Computed values

compound & case & theory & IAO charge on the central Si atom [e] & IAO charge on the leaving Si [e] \\
\hline
third transition state in the aqueous cleavage of the Si-Si bond of SiH(SiH3)(OH)-SiH3 (a cluster model of silicon) by HF2⁻ & 3 further explicit waters, etchant at 1 mol/L, associative path; at this point: 2 H transfers & ωB97M-V/SMD//B3LYP-D4 & 1.27 & -0.16 \\